Simulation summary

1. Ca+Ti co-substituted rocksalt AlN (cation-site fractions: 8.33% Ca, 8.33% Ti), stress-free, one quasi-random Al40Ca4Ti4N48 cell: PBEsol (remark: not checked against measurements) unit-cell edge length a 4.139 Å
2. TiN (Fm-3m), randomly placed C atoms on N sites, 12.0 per 100 lattice sites, or 24% of the N sites: LDA on PBEsol geometries DOS at E_F 0.37 states/(eV atom)